hybrid DFT (HSE06) gives Ca<sub>2</sub>ZnO<sub>3</sub> [Immm] a heat of formation of -2.45 eV/atom.